Calculated properties

Crystal; Case; Theory; Remark; Result
bare iridium (111) substrate; "band of the symmetric Ir-N stretch of N bonded to two C and two Ir (mixed with the torsion of CH3 bonded to N; motion of the slab's own bonds; one mode per cell) at the reacting site after the step SiMe3* → SiMe2* + Me* (earlier: SiMe3(NMe2) dissociates at its bond to NMe2), 1.0 nm² cell"; rev-vdW-DF2; the product may have lower forms; mean internuclear distance r of the bonds taking part in the stretch 2.140 Å
bare Mo(110) slab; "I atom (bonded to 3 Mo of the surface; one of 4 alike) of reacted SiI4 (split into Si (on Mo) and 4 × I (on Mo)), coverage 0.89 per nm²"; RPBE ΔSCF on r2SCAN+rVV10 geometries; "not checked against measurements; other products may be lower"; BE(I 3d5/2) + Φ(adsorbate-free surface) − BE(I 3d5/2, I bonded to Si in SiI4 gas) -1.87 eV
gaseous HfMe(NMe2); name: (dimethylamido)(methyl)hafnium; binary-encounter-Bethe (BEB) theory on G0W0 levels//ωB97X-D3(BJ); "not checked against measurements; the spin-orbit correction may lower a closed shell slightly too much"; "total electron ionization cross section at 8 eV 1.06 Å²; total electron ionization cross section at 10 eV 2.30 Å²; total electron ionization cross section at 12 eV 3.71 Å²; total electron ionization cross section at 15 eV 5.92 Å²; total electron ionization cross section at 20 eV 9.84 Å²; total electron ionization cross section at 30 eV 14.8 Å²"
amorphous In-Ga-Zn-O (In:Ga:Zn = 5:1:3); "metal with a share of the trapped electrons at an O vacancy holding one H (charge -1; with two electrons trapped on metals)"; HSE06 on r2SCAN geometries; "such values missed their lab check, which had only other elements; a learned potential made the glass; most sites may ionize in a larger cell; most sites are probably less stable than at charge +1"; "¹¹⁵In C_Q magnitude (mean of 30 In sites) 265 MHz; smallest absolute ¹¹⁵In quadrupole coupling constant C_Q among 30 sites where the atom is In 88 MHz; unsigned quadrupolar coupling C_Q of the ¹¹⁵In nucleus, greatest value among 30 sites where the species is In 443 MHz; 1σ spread in the magnitude of C_Q(¹¹⁵In) across 30 In sites 92 MHz; mean absolute ¹¹⁵In NQCC (C_Q) for the 20 sites with 4 O in the first coordination shell 253 MHz; mean absolute ¹¹⁵In NQCC (C_Q) for the 6 sites with 5 O in the first coordination shell 205 MHz"
surface decomposition of MoOCl3* to MoOCl2* + Cl* on the Si termination of Mo5Si3(110); -; harmonic transition-state theory on optB88-vdW//rev-vdW-DF2; "the same calculation in rev-vdW-DF2 missed its lab check on barriers; the barrier may be too low, as DFT didn't follow the whole path"; "log10(k_rev/s⁻¹) at 300 °C, per site at unit coverages 5.3; reactive sticking coefficient at 300 °C (log10) 0.0"
Si(110), with one H on each top Si atom; etch step I2(g) → I (on a further Si) + I (on a further Si), with the surface's Si-Si parted, and Si-H formed (the first reaction of I2 near the Si-Si back bond of (*Si)(*SiH)2SiI), 1.25 nm² cell; transition-state theory on RPBE//r2SCAN+rVV10; "r2SCAN+rVV10 missed its lab check on barriers; a lower path may exist; another bond may react more easily"; "common logarithm of the rate in s⁻¹ per empty site for crossing the barrier from the gas at 1 Torr and 25 °C -27.8; common logarithm of the rate in s⁻¹ per empty site for crossing the barrier from the gas at 1 Torr and 250 °C -15.2; common logarithm of the rate in s⁻¹ per empty site for crossing the barrier from the gas at 1 Torr and 600 °C -8.4"
bare W(110) slab; "C atom (bonded to 3 H and N; one of 9 alike) of intact adsorbed Ta(NMe2)5, coverage 0.88 per nm²"; PBEsol ΔSCF on r2SCAN+rVV10 geometries; "not checked against measurements; partly dissociated, with a bond stretched by over 18%; at best metastable, as a reacted form is lower"; C 1s BE shift (adsorbate-free surface WF added, ref. C bonded to 3 H and N in PDMAT gas) -0.58 eV
TaN(100) (cubic, clean, distorted); "surface Ta atom (bonded to 5 N, and to Cl of the adsorbate; 0.6 Å below the adsorbate-free surface's top heavy atom; one of 2 alike) beside intact adsorbed SiH2Cl2, coverage 0.65 per nm²"; PBEsol ΔSCF on r2SCAN+rVV10 geometries; "its lab check passed, but had no case like this; the thin slab distorts; the surface is metastable, as it has a lower form; the slab is probably too thin, so it may be 0.4 eV off; at best metastable, as a reacted form is lower"; Ta 4f7/2 binding energy shift relative to the substrate peak -0.15 eV
amorphous In-Zn mixed oxide with a molar In-to-Zn ratio of 1:2; "O atom (bonded to 1 In and 3 Zn; 3.14 Å from the defect) at an O vacancy holding two H (charge +2; as one H on metal and a hydroxyl; the missing O was bonded to 1 In and 3 Zn; nearest metals Zn at 1.7 Å, In at 1.9 Å, Zn at 2.2 Å, Zn at 2.7 Å and In at 3.3 Å)"; r2SCAN; "such values missed their lab check; a learned potential made the glass"; "¹⁷O quadrupolar coupling constant C_Q -1.47 MHz; quadrupolar asymmetry parameter ηQ 0.26"
α-cristobalite SiO2(101) with a single-silanol density of 4.9 nm⁻²; "band of the bend of OH bonded to Si (mixed with the Si-O stretch of OH bonded to Si; motion of the slab's own bonds; the higher in wavenumber of 2 such; 3 modes per cell) at the reacting site before the step O-SiMe3* + Si2Cl6 → O-Si(SiCl3)Cl2* + SiMe3Cl (earlier: SiMe3(NMe2) binds at O-H and loses NMe2 as HNMe2; SiCl3 = trichlorosilyl), 1.6 nm² cell"; PBEsol; not checked against measurements; infrared intensity per cell for polarization perpendicular to the surface 40 km/mol
amorphous In-Ga-Zn-O (In:Ga:Zn = 2:1:3); O atom (bonded to 2 In and 2 Zn at 1.99 to 2.28 Å), defect-free, quenched sample 4; LAK on r2SCAN geometries; "such values missed their lab check; a learned potential made the glass"; ¹⁷O quadrupolar coupling constant C_Q 2.79 MHz
glassy Nb2O5; reaction Nb-O + CH3OH → Nb-OCH3 + H-O of one molecule with one Nb-O bond, at one 2.05 Å bond picked for a low transition state, with the attacked Nb bonded to 6 O, and the leaving O to 2 Nb at an angle of 135° to the bond, in the product; r2SCAN+rVV10; "a learned potential made the glass; the attacked bond doesn't fully break"; "net atomic charge on the attacked Nb (Bader) 2.89 e; Bader charge of the leaving oxygen -1.23 e; atoms-in-molecules (AIM) net charge of the molecule's oxygen -1.12 e; Bader charge of the transferred hydrogen 0.64 e"